Simulation summary

clean Ru(0001), reaction [C4H9S]* + SiH2(NEt2)2 → NEt2* + [C4H9S]SiH2(NEt2) (SiH2(NEt2)2 = bis(diethylamino)silane) at a full inhibitor layer of butanethiol (bound by BuSH → C4H9S* + ½ H2; 5.7 per nm²), less one molecule per cell,, cell footprint 1.57 nm²; rev-vdW-DF2//r²SCAN+rVV10 (remark: not checked against measurements; from a constrained structure, not a true saddle); transition-state energy relative to the separated reactants: 3.03 eV; Ea from the adsorbed state: 3.62 eV
amorphous HfO₂ surface bearing 6.7 OH groups per nm², reaction O-[C3H9Si]* + Y(MeCp)3 → O-Y(MeCp)2* + [C3H9Si]MeCp (Y(MeCp)3 = tris(methylcyclopentadienyl)yttrium) at a full inhibitor layer of (dimethylamino)trimethylsilane (bound by SiMe3(NMe2) + H* → SiC3H9* + C2H7N; 2.5 per nm²), less one molecule per cell,, cell footprint 1.19 nm²; HSE06-D3(BJ)//r²SCAN+rVV10 (remark: not checked against measurements; a higher saddle may lie on the way; a spectator ligand has slipped on or left its metal; one patch of a glass that a learned potential made); transition-state energy relative to the separated reactants: 2.48 eV; Ea from the adsorbed state: 3.73 eV
amorphous SiO₂ surface bearing 4.1 OH groups per nm², reaction [C7H5O2]* + Ru(tmm)(CO)3 → [C7H5O2]Ru(tmm)(CO)2* + CO (Ru(tmm)(CO)3 = tricarbonyl(trimethylenemethane)ruthenium) at a full inhibitor layer of benzoic acid (bound by PhCOOH + OH* → C7H5O2* + H2O; 3.4 per nm²), cell footprint 1.45 nm²; HSE06-D3(BJ)//r²SCAN+rVV10 (remark: not checked against measurements; one patch of a glass that a learned potential made; the slab has a lower form); transition-state energy relative to the separated reactants: 1.41 eV; Ea from the adsorbed state: 1.98 eV; energy of the adsorbed products relative to the separated reactants: 0.94 eV; reaction energy to the fully separated products, referenced to the separated reactants: 1.09 eV
bare W(110), reaction Hf(NMe2)4 → Hf(NMe2)3* + NMe2* (Hf(NMe2)4 = tetrakis(dimethylamido)hafnium) at a full inhibitor layer of 1-octanethiol (bound by OctSH → C8H17S* + ½ H2; 6.1 per nm²), 1.48 nm² cell; optB88-vdW//r²SCAN+rVV10 (remark: not checked against measurements; from a constrained structure, not a true saddle; the inhibitors move aside, over an unknown barrier); transition-state energy relative to the separated reactants: 15.37 eV; Ea from the adsorbed state: 16.07 eV; shift of the transition-state energy by the inhibitor, inhibited less uninhibited surface, each at its best site: 18.33 eV
clean Cu(111), reaction [C8H17O3P]H* + Ru(EtCp)2 → [C8H17O3P]Ru(EtCp)* + EtCpH (Ru(EtCp)2 = bis(ethylcyclopentadienyl)ruthenium) at a full inhibitor layer of octylphosphonic acid (bound by OctPO3H2 → PC8H18O3* + ½ H2; 5.4 per nm²), cell footprint 1.48 nm²; optB88-vdW//r²SCAN+rVV10 (remark: not checked against measurements; from a constrained structure, not a true saddle); transition-state energy relative to the separated reactants: 10.87 eV; Ea from the adsorbed state: 11.51 eV
bare TiN(100), reaction [C8H18O3P]* + Mo(CO)6 → [C8H18O3P]Mo(CO)5* + CO at a full inhibitor layer of octylphosphonic acid (bound by OctPO3H2 → PC8H18O3* + ½ H2; 5.0 per nm²), less one molecule per cell,, 1.78 nm² cell; r²SCAN+rVV10 (remark: not checked against measurements; from a constrained structure, not a true saddle); transition-state energy relative to the separated reactants: 3.04 eV; Ea from the adsorbed state: 3.64 eV